orthorhombic Ti3MoC3 (space group Cmcm, #63) was studied in DFT-r2SCAN, where its cell parameter a equals 8.648 Å, its b equals 8.430 Å and its lattice parameter c equals 4.322 Å.
HgZnO2 (space group R-3m) was studied in DFT-r2SCAN, where its cell parameter a equals 3.207 Å, its lattice parameter c equals 18.12 Å, its calculated density equals 9.195 g/cm3, its avg. NN distance r_NN equals 2.019 Å and its shortest nearest-neighbor distance equals 1.985 Å.